Computed values

At the DFT-r2SCAN level, barium rhenium oxide (BaRe2O8) (P-3) shows a cell volume per atom of 20 Å³ per atom.
At the r²SCAN+rVV10 level, the Sn-Bi compound SnBi3 (Im-3m) shows a ΔEf of 0.1 eV/atom.